DFT results

| compound | case | functional | remark | Li 1s core-level binding energy shift relative to substitutional Li on the Hf site in charge state -3 [eV] | initial-state component of the Li 1s XPS chemical shift, referenced to lithium substituting for hafnium in the -3 charge state [eV] | final-state relaxation contribution to the Li 1s BE shift (reference: Li on the Hf sublattice at charge -3) [eV] |
|---|---|---|---|---|---|---|
| m-HfO$_{2}$ | lithium-yttrium pair (Li$_\text{i}$–Y$_\text{Hf}$), charge 0, atom: Li with 5 O at 1.82 to 2.15 Å and 3 Hf at 2.43 to 2.85 Å, part of the defect | r2SCAN ΔSCF | such values missed their lab check, which had only other elements | 0.87 | 1.60 | -0.73 |